{"formula": "ZnCo₂Mn", "sg": "R3̄m", "xc": "MACE-MPA-0 (machine-learned potential)", "remark": "not the ground state", "Debye temperature ΘD from the average sound velocity [K]": 421.2}
{"formula": "carbon ditelluride", "sg": "Pbcn", "case": "under 0.5 GPa", "xc": "rSCAN", "directional harmonic mean hole mass ⟨1/mh*⟩⁻¹ [m₀]": 0.319}
{"formula": "Bi₂Zr₃Sb", "sg": "Cmcm", "xc": "vdW-DF3-opt1", "computed band gap [eV]": 0.00}
{"formula": "InAuSn", "sg": "I4/mmm", "xc": "DFT-PBEsol", "computed band gap [eV]": 0.00}